Computed values

* non-crystalline InGaZnO4 formed by cooling at 3 kelvin per picosecond, O atom (bonded to 2 Ga and 2 Zn; 3.50 Å from the defect) at interstitial H (charge -1; as H on metal; nearest metals Zn at 1.6 Å, Zn at 1.8 Å, Ga at 3.0 Å, Zn at 3.4 Å and Zn at 3.4 Å): r2SCAN (remark: not checked against measurements; a learned potential made the glass; usually not the lowest form at this charge; includes a lasting rearrangement of the glass; without the cell's charged background, about 0.2 eV higher per unit of positive charge; with the core hole its sign may differ) O 1s binding energy shift in the initial-state approximation, relative to the O mean in the pristine film 0.77 eV, initial-state O 1s core-level binding energy shift relative to the same atom in the defect-free structure 0.15 eV